First-principles data

monoclinic Au1 Ge3 Pd3 Sn1 Sr2 (space group Cm, #8) by HSE (remark: doubtful: it includes the strain energy of another functional's geometry) -> ΔE_mix vs. P-4m2 Sr2Pd4SnGe3 and P-4m2 Sr2Au4SnGe3 -0.030 meV per atom